Computed values

Within r²SCAN, the V_Se-Hᵢ associate in cubic zinc(II) selenide (charge state -1, C_2v symmetry) (remark: the cell may be too small) is found to have a ⟨d(H–Zn)⟩ (defect H, 2 neighbors, 64-site cell, 1 k-point) of 1.722 Å and a net integrated spin magnetization of 0 μB.